DFT results

compound; space group; system; experimental value; functional; remark; result
Zn2PdNiAs2; No. 115; ε_[100] = +1.5%, uniaxial; -; BEEF-vdW; -; "density of states within about 0.2 eV of the Fermi energy 0.363 states/eV per atom; strain energy 0.407 meV per atom; uniaxial stress σ (positive in tension) 0.796 GPa"
CdSnPAs; I212121; +1% biaxial strain in the (100) plane; -; HSE06; -; theoretical band gap 0.7 eV
barium stannate; No. 65; keeping the BaTiO3 lattice; -; r2SCAN; -; "mean NN distance 2.170 angstrom; average Sn-site bond length (6 nearest neighbors) 2.012 angstrom"
Au8Pd2CaSr; No. 44; -; -; HSE06; -; atomic volume 21 Å³/atom
scandium monosulfide; No. 187; keeping the ScSe lattice; -; PBEsol; -; "density of states within about 0.2 eV of the Fermi energy 1.456 states/eV per atom; mean Fermi speed 2.077 10⁵ m/s"
Mn2Sc3Mg; No. 123; keeping the MgSc3Ru2 lattice; -; HSE06; "doubtful; without LO-TO splitting"; ω_max(Γ) 302 1/cm
La3YO8; Cm; -; -; HSE06; -; theoretical band gap 5.3 eV
Ga3AuCa2; No. 8; [001] axis strained by -2.4%, remaining dimensions unchanged; -; HSE06; -; "density of states within about 0.2 eV of the Fermi energy 0.291 states/eV per atom; strain energy 3.741 meV per atom; uniaxial stress σ (positive in tension) -2.474 GPa"
Zr4C2SbS; No. 187; -; -; SevenNet-0 (machine-learned potential); -; K0 129 GPa
Mg4NaPAs2; No. 123; -; -; PET-MAD-S 1.6+D3(BJ) (machine-learned potential); without LO-TO splitting; ω_max(Γ) 340 1/cm
Tl2KRbBrCl3; No. 6; -; -; PET-MAD-S 1.6 (machine-learned potential); -; "polycrystalline shear wave velocity 1.325 km s⁻¹; Debye temperature from elastic constants 135.4 K"
rhombohedral Bi; R-3m; +3% uniaxial strain along [1-100]; unstrained Bi (rhombohedral, R-3m): highest zone-centre phonon = 90 cm⁻¹ (single crystal, 300 K, Raman scattering); HSE06; without LO-TO splitting; ω_max(Γ) 114 1/cm
methane; No. 217; at 1 GPa; -; SCC-DFTB+LJ (tight binding); -; theoretical band gap 17.6 eV
CdSb2; Pna21; -; -; PET-OMat-S (machine-learned potential); -; K0 30 GPa
Sn7Si; No. 160; -; -; GFN1-xTB (tight binding); without LO-TO splitting; ω_max(Γ) 323 1/cm
Y3LuB4; Cm; -0.8% biaxial strain in the (001) plane; -; r2SCAN; -; "maximum first-shell bond length around yttrium 2.712 angstrom; lattice strain Δd/d0 of the (001) planes 0.468 %"